formula & space group & case & method & remark & result \\
\hline
FrCoF₃ & #194 & substitutional iron on the cobalt site, 1 in 6 & HISS & - & calculated gap between filled and empty levels 3.510 eV; net spin moment of the cell 19 μB; largest spin moment on one atom 3.645 μB \\
(1 0 0) SrAu₂Zn₂ surface & #129 & 9.0 Å film & PBEsol & - & surface energy 0.84 J/m² \\
Cs₂ScCl₅ & #123 & substitutional hafnium on the scandium site, 1 in 4 & vdW-DF2 & doubtful: it includes the strain energy of another functional's geometry & substitution energy 2.35 eV \\
HfTiZr₂O₂ & #6 & - & PBEsol & - & bulk modulus 180 GPa \\
MgGeP2 & I-42d & Cu substituting for Mg, 1 in 10 & r²SCAN+D3(BJ)-ATM & - & substitution energy 1.85 eV \\
Sc₃ZrSb₂ & #115 & neutral antimony antisite on the scandium site (5-fold site), 24-atom cell, from the pure elements & PBEsol & - & formation energy 2.46 eV \\
In₄Ga₂As₃Sb₃ & #6 & neutral antimony antisite on the arsenic site (site 3 of 3), 24-atom cell, from the pure elements & PBEsol & - & formation energy 0.22 eV \\
HfTeSe₄ & #10 & two-dimensional structure, 4 layers & r²SCAN+D3(BJ) & - & mean distance to the nearest neighbour 2.698 Å; height between the outermost atoms 21.69 Å; mean spacing of the layers 6.167 Å \\
AlB2PAs2 & Imm2 & (100) surface, 8.8 Å film & HSE06 & - & calculated band gap 1.33 eV \\
Na₃TaTe₄ & #160 & - & HSE06 & - & calculated band gap 1.46 eV \\
Cs₂SnCl₆ (cesium hexachlorostannate) & #164 & (101̄0) facet, 6.2 Å film & PBEsol & - & electron affinity 3.40 eV \\
Sr₃Ga₂GeSi & #5 & substitutional antimony on the germanium site, 1 in 5 & r²SCAN & - & substitution energy -0.46 eV \\